(010)-oriented monoclinic Ba1 Cl1 Sb1 surface (space group Cc, No. 9), film thickness 5.3 Å / DFT-PBEsol (remark: doubtful: it includes the strain energy of another functional's geometry) / surface energy: -0.07 J/m^2
(110)-oriented tetragonal Co1 Fe2 Ni1 surface (space group P4/mmm, No. 123), film thickness 6.2 Å / DFT-PBE / surface energy: 1.95 J/m^2